Simulation summary

formula & space group & system & method & remark & result \\
\hline
stannite Cu₂HgGeTe₄ & I4̄2m & in the unit cell of Cu₂HgSnTe₄ & r²SCAN & - & wavenumber of the lowest-lying optical phonon at the Brillouin zone centre (negative if imaginary) 38.55 cm-1 \\
orthorhombic ordered Sc₀.₂₅Al₀.₇₅N & Amm2 & +2% isotropic strain within the (010) plane & PET-MAD-S 1.6 (machine-learned potential) & - & directionally averaged lattice thermal conductivity κ_L at 300 K 76.57 W/(m K); isotropic average of the lattice thermal conductivity tensor at 300 K in the absence of isotopic disorder 76.62 W/(m K) \\
TiPt6Pd & P4/mmm & at 5 GPa & HSE06 & - & computed bandgap 0.00 eV \\
tetragonal YRu₂P₂ & I4/mmm & - & PBEsol & - & product of resistivity and electron mean free path along the c direction 11.51 10⁻¹⁶ Ω m² \\
triclinic LuMoO₄Br & P1̄ & - & HSE06 & - & ρ_calc 5.667 g cm⁻³; average nearest-neighbor distance ⟨d_NN⟩ 1.977 Å; unit-cell parameter a 5.961 Å; unit cell dimension b 6.569 Å; c-axis length 6.943 Å; ⟨d_NN⟩ (Br site, 2-fold coordination) 2.861 Å \\
YInSi2O7 & C2 & - & HSE06 & - & ρ_calc 4.511 g cm⁻³; average nearest-neighbor distance ⟨d_NN⟩ 1.728 Å; unit-cell parameter a 6.751 Å; unit cell dimension b 8.787 Å; c-axis length 4.714 Å; β (conventional cell) 101.8 degrees \\
Mg2Zn3S4Te & R3m & +1.5% biaxial strain in the (0001) plane & evGW0@r2SCAN & - & computed bandgap 1.94 eV \\
Cs2Na3LiSbAs & Pm & - & LDA & - & shear sound speed (polycrystalline) 1.474 km/s; Debye temperature from elastic constants 154.7 K \\
Hf4ZnSnC2 & P-6m2 & - & SevenNet-l3i5 (machine-learned potential) & - & ΔH_f -0.72 eV per atom \\
tetragonal Zr₂PdBi₃ & P4̄m2 & in the unit cell of Zr₂PdSb₃ & HSE06 & without LO-TO splitting & highest Γ-point phonon frequency 196 cm-1 \\
tetragonal Pd₄S & P4̄2₁c & - & r²SCAN & - & wavenumber of the lowest-lying optical phonon at the Brillouin zone centre (negative if imaginary) 56.27 cm-1 \\
tetragonal YNi₂GeP & I4mm & - & PBEsol & without LO-TO splitting & highest Γ-point phonon frequency 344 cm-1 \\
AgCd2InS4 & I-42m & -4.5% biaxial strain in the (001) plane & HSE06 & - & computed bandgap 1.72 eV \\
tetragonal MnCuN & P4/nmm & P = 12 GPa & HSE06 & doubtful: it relaxed to a cell whose proportions differ from the given one's by over 8% & computed bandgap 0.00 eV \\
tetragonal BaPdSnSi₂ & I4mm & strained +1.5% in shear between [001] and [110] & LAK & - & electronic DOS in a window of about ±0.2 eV centered on the Fermi energy 0.347 states/eV per atom \\
tetragonal Sb₄GaNAs₄ & I4̄ & - & HSE06 & - & computed bandgap 0.00 eV \\